First-principles data

According to LAK on r2SCAN geometries, an O atom (bonded to 1 In and 2 Ga; 3.41 Å from the defect) at an O vacancy holding one H (charge +1; as H on metal; the missing O was bonded to 1 In, 1 Ga and 2 Zn; nearest metals Ga at 1.9 Å, Zn at 2.0 Å, In at 2.1 Å, Zn at 2.6 Å and Ga at 3.5 Å) in amorphous InGaZnO4 quenched at 270 K/ps (remark: such values missed their lab check; a learned potential made the glass) has an oxygen-17 quadrupolar coupling C_Q of 4.81 MHz. According to HSE06 on r2SCAN geometries, an O atom (bonded to 2 In and 1 Ga; to 2 In and 2 Ga without the defect; 3.48 Å from the defect) at interstitial H (charge +1; as a hydroxyl; nearest metals In at 2.7 Å, In at 2.7 Å, In at 2.8 Å, In at 3.2 Å and Ga at 3.4 Å) in amorphous In-Ga-Zn-O (In:Ga:Zn = 2:1:1) (remark: such values missed their lab check; a learned potential made the glass; the sign means little, as η is near 1) has an oxygen-17 quadrupolar coupling C_Q of 4.08 MHz. At the r²SCAN level, an O atom (bonded to 4 Zn; 3.14 Å from the defect) at an O vacancy holding one H (charge -1; as H on metal; the missing O was bonded to 4 Zn; nearest metals Zn at 1.8 Å, Zn at 1.8 Å, Zn at 2.2 Å, Zn at 2.7 Å and Zn at 3.3 Å) in amorphous Ga-Zn oxide (Ga:Zn = 1:5) (remark: such values missed their lab check; a learned potential made the glass; metals trap two of the electrons, and in HSE06 such forms are almost never as stable as charge +1) shows an oxygen-17 quadrupolar coupling C_Q of -3.38 MHz and an asymmetry ηQ of the quadrupole coupling tensor of 0.39. According to LAK on r2SCAN geometries, an O atom (bonded to 1 Ga and 3 Zn; 2.55 Å from the defect) at an O vacancy (charge 0; the missing O was bonded to 1 In, 1 Ga and 2 Zn; nearest metals Ga at 1.8 Å, Zn at 1.9 Å, Zn at 2.4 Å, In at 2.5 Å and In at 3.4 Å) in amorphous In-Ga-Zn-O (In:Ga:Zn = 3:1:2) (remark: such values missed their lab check; a learned potential made the glass) has an oxygen-17 quadrupolar coupling C_Q of 4.15 MHz. At the r2SCAN with semicore states level, an O atom (bonded to 3 In and 1 Ga at 1.90 to 2.39 Å) in amorphous In-Ga oxide (In:Ga = 1:1) (defect-free, quenched sample 4) (remark: such values missed their lab check; a learned potential made the glass) shows an oxygen-17 quadrupolar coupling C_Q of 3.65 MHz. At the HSE06 on r2SCAN geometries level, an O atom (bonded to 1 In and 3 Zn; 2.58 Å from the defect) at interstitial H (charge -1; as H on metal; nearest metals Zn at 1.7 Å, In at 1.9 Å, In at 2.9 Å, Zn at 3.1 Å and In at 3.5 Å) in amorphous In-Ga-Zn-O (In:Ga:Zn = 5:1:3) (remark: such values missed their lab check; a learned potential made the glass; usually not the lowest form at this charge; includes a lasting rearrangement of the glass) shows an oxygen-17 quadrupolar coupling C_Q of -2.88 MHz. According to r²SCAN, an O atom (bonded to 3 In and 1 Ga; 2.62 Å from the defect) at an O vacancy (charge 0; the missing O was bonded to 1 In and 2 Ga; nearest metals Ga at 2.0 Å, In at 2.0 Å, Ga at 2.7 Å, Ga at 3.2 Å and In at 3.5 Å) in a-In-Ga-O (cation ratio In:Ga = 3:1) (remark: such values missed their lab check; a learned potential made the glass) has an oxygen-17 quadrupolar coupling C_Q of 3.16 MHz and an asymmetry ηQ of the quadrupole coupling tensor of 0.70. At the r²SCAN level, an O atom (bonded to 3 Ga; 2.93 Å from the defect) at interstitial H (charge -1; as H on metal; nearest metals Ga at 1.8 Å, In at 2.0 Å, Ga at 2.8 Å, Ga at 3.0 Å and Ga at 3.2 Å) in amorphous In-Ga-Zn-O (In:Ga:Zn = 2:3:1) (remark: such values missed their lab check; a learned potential made the glass; usually not the lowest form at this charge) shows an oxygen-17 quadrupolar coupling C_Q of 6.15 MHz and an asymmetry ηQ of the quadrupole coupling tensor of 0.47.